First-principles data

When a Si dangling bond (backed by two Si and one O) near the interface of SiO2 on Si(001) (model 3) (0.7 Å into the Si from interface 2, total charge 0, reaction: Si• + H2O → Si-OH + H) is calculated with DFT-HSE06 (remark: one path at one site in one model; the released atom ends up bonded, not free; an end point may not be fully relaxed; the path dips below its end; not checked against measurements), the reaction energy (negative = exothermic) is -0.85 eV.
We ran HISS on an O vacancy near the interface of SiO2 on the polar faces of 4H-SiC (0.9 Å into the amorphous SiO2 from interface 1, the Si face, (0001), of 4H-SiC against SiO2, total charge 0, reaction: Si-Si + H2O → Si-OH + H-Si) (remark: one path at one site in one model; the bonds that change differ from those named; an end point may not be fully relaxed; not checked against measurements) and found that its reaction energy (negative = exothermic) is -0.48 eV.
When ordinary Ga–O bond in the vicinity of the interface of amorphous Al2O3 on amorphous In3GaZn2O8 (0.4 Å into the amorphous Al2O3 from interface 1, total charge 0, reaction: Ga-O + NH3 → Ga-NH2 + H-O) is calculated with DFT-HSE06 (remark: one path at one site in one model; the products have a lower arrangement; not checked against measurements), the reaction energy (negative = exothermic) is 1.56 eV.
When dangling bond on a silicon atom with two Si and one O nearest neighbors, in the vicinity of the interface of the Si(001)/SiO2/HfO2 stack (0.6 Å into the Si from interface 1, the upper (001) face of Si against SiO2, total charge -1, reaction: Si-H + H in a bond of the channel → bare Si + H2) is calculated with HISS (remark: one path at one site in one model; the bonds that change differ from those named; an end point may not be fully relaxed; the same calculation in HSE06 missed its lab check), the reaction energy (negative = exothermic) is -1.12 eV.
We ran DFT-r2SCAN on O vacancy in the vicinity of the a-InGaZnO4/a-SiO2 interface (model no. 2) (5.4 Å into the amorphous SiO2 from interface 1, total charge 0, reaction: Si-Si + a free H atom → Si• + H-Si, or a bridge of H) (remark: one path at one site in one model; the start was held apart, and is no minimum; not checked against measurements) and found that its reaction energy (negative = exothermic) is -1.10 eV.
When threefold-coordinated Si with back bonds to one Ge, one O and one Si near the interface of HfO2/SiO2 on Si-strained Si0.75Ge0.25(001) (0.6 Å into the Si0.75Ge0.25 from interface 1, the upper (001) face of Si0.75Ge0.25 against SiO2, total charge 0, reaction: Si-F + H2O → Si-OH + HF) is calculated with HISS (remark: one path at one site in one model; the molecule starts bonded to another atom; not checked against measurements), the reaction energy (negative = exothermic) is 1.96 eV.
We ran r²SCAN+rVV10 on an N dangling bond (backed by three Ga) near the interface of Si3N4 on the polar faces of GaN (0.8 Å into the GaN from interface 2, the N face, (000-1), of GaN against Si3N4, total charge 0, reaction: N-H + H′2 → N-H′ + HH′) (remark: one path at one site in one model; an end point may not be fully relaxed; the path dips below its start; not checked against measurements) and found that its reaction energy (negative = exothermic) is 0.00 eV.
When a •N≡Ga2Al center near the Si3N4 interface with polar Al0.25Ga0.75N surfaces (0.8 Å into the Al0.25Ga0.75N from interface 2, the N face, (000-1), of Al0.25Ga0.75N against Si3N4, total charge 0, reaction: N• + H2 → N-H + H) is calculated with r²SCAN+rVV10 (remark: one path at one site in one model; the released atom ends up bonded, not free; not checked against measurements), the reaction energy (negative = exothermic) is -0.54 eV.
We ran DFT-r2SCAN on ordinary Hf–O bond in the vicinity of the interface of amorphous HfO2 on amorphous SiO2 (2.1 Å into the amorphous HfO2 from interface 1, total charge 0, reaction: among the atoms of Hf-O + NH3, a step that breaks Hf-O, Hf-O, Hf-O, Hf-O, Hf-O, Hf-O, Hf-O and N-H and forms Hf-O, Hf-N, Hf-O and O-H) (remark: one path at one site in one model; an end point may not be fully relaxed; not checked against measurements) and found that its reaction energy (negative = exothermic) is 2.50 eV.
When a silicon dangling bond back-bonded to three carbon atoms near the interface of Al2O3 with the (0001) face of 4H-SiC (0.8 Å into the 4H-SiC from interface 1, the Si face, (0001), of 4H-SiC against Al2O3, total charge 0, reaction: Si• + HF → Si-F + H) is calculated with HISS (remark: one path at one site in one model; not checked against measurements), the reaction energy (negative = exothermic) is 0.26 eV.
We ran DFT-r2SCAN on regular Si-Si bonding site near the interface of Si(001) with Si4O5N2 (1.0 Å into the Si from interface 1, total charge +1, reaction: among the atoms of Si-H-Si, a step that breaks Si-H and Si-H and forms Si-Si and O-H) (remark: one path at one site in one model; the products have a lower arrangement; not checked against measurements) and found that its reaction energy (negative = exothermic) is 1.40 eV.
We ran DFT-HSE06 on an As dangling bond (back-bonded to two Ga and one Al) near the Al2O3/As-terminated GaAs(001) interface (1.0 Å into the GaAs from interface 2, the lower As-terminated (001) face of GaAs against Al2O3, total charge +1, reaction: As-H + H on an anion → bare As + H2) (remark: one path at one site in one model; the bonds that change differ from those named; an end point may not be fully relaxed; the path dips below its start; the reactants have a lower arrangement; not checked against measurements) and found that its reaction energy (negative = exothermic) is -1.77 eV.
We ran DFT-HSE06 on an As dangling bond (backed by one Al, one Ga and one In) near the interface of Al2O3 on As-terminated In0.5Ga0.5As(001) (1.0 Å into the In0.5Ga0.5As from interface 2, the lower As-terminated (001) face of In0.5Ga0.5As against Al2O3, total charge +1, reaction: As-H + H in a bond of the channel → bare As + H2) (remark: one path at one site in one model; the bonds that change differ from those named; not checked against measurements) and found that its reaction energy (negative = exothermic) is 1.33 eV.
When the •Si≡Si3 defect near the Si2N2O/Si(001) interface (1.0 Å into the Si from interface 2, total charge 0, reaction: Si• + HF → Si-F + H) is calculated with HISS (remark: one path at one site in one model; the released atom ends up bonded, not free; an end point may not be fully relaxed; not checked against measurements), the reaction energy (negative = exothermic) is -0.56 eV.
We ran DFT-HSE06 on a Si dangling bond (backed by three O) near the interface of SiO2 on Si0.75Ge0.25(110) strained to Si (4.3 Å into the amorphous SiO2 from interface 2, total charge 0, reaction: Si• + H2 → Si-H + H) (remark: one path at one site in one model; the reactants have a lower arrangement; the products have a lower arrangement; this method missed its lab check) and found that its reaction energy (negative = exothermic) is 0.15 eV.
We ran LC-ωPBE on the •Ga≡N3 defect near the interface of SiO2 on polar-face GaN (0.7 Å into the GaN from interface 1, the Ga face, (0001), of GaN against SiO2, total charge 0, reaction: among the atoms of Ga• + HCl, a step that breaks O-H and forms Ga-Cl) (remark: one path at one site in one model; an end point may not be fully relaxed; the end is hardly a minimum; the products have a lower arrangement; not checked against measurements) and found that its reaction energy (negative = exothermic) is 1.00 eV.
We ran LC-ωPBE on Ge dangling bond back-bonded to two Ge and one O near the Al2O3/Ge(001) interface (0.3 Å into the Ge from interface 2, the lower (001) face of Ge against Al2O3, total charge 0, reaction: Ge• + H2 → Ge-H + H) (remark: one path at one site in one model; the released atom ends up bonded, not free; an end point may not be fully relaxed; the path dips below its start; not checked against measurements) and found that its reaction energy (negative = exothermic) is 0.03 eV.
When DB_N (back bonds to two Ga and one Al) near the interface of Al2O3 with (0001)-oriented Al0.25Ga0.75N (1.1 Å into the Al0.25Ga0.75N from interface 2, the N face, (000-1), of Al0.25Ga0.75N against Al2O3, total charge +1, reaction: among the atoms of N-H + H on an anion, a step that breaks N-H and O-H and forms N-H and O-H) is calculated with DFT-r2SCAN (remark: one path at one site in one model; not checked against measurements), the reaction energy (negative = exothermic) is 0.00 eV.
When a Si dangling bond (backed by three Si) near the interface of HfO2 on Si(001) (0.6 Å into the Si from interface 1, the upper (001) face of Si against HfO2, total charge 0, reaction: among the atoms of Si• + HF, a step that breaks Si-Si, Hf-F and O-H and forms Si-F, Si-H and O-Hf) is calculated with LC-ωPBE (remark: one path at one site in one model; an end point may not be fully relaxed; the path dips below its end; not checked against measurements), the reaction energy (negative = exothermic) is -0.12 eV.